We ran Boltzmann equation in r2SCAN on Ba$_{4}$Si$_{4}$C$_{3}$ (P2$_{1}$, No. 4) (temperature: 300) and found that its mean phonon Γ/ω (r2SCAN, 300 K) is 8.9 %.